First-principles data

When Cr3Rb3S5Se in Cm is calculated with DFT (LDA) (remark: doubtful: it includes the strain energy of another functional's geometry), the energy of mixing from RbCrSe2 and RbCrS2 in the R3m structure is 2.469 meV/atom.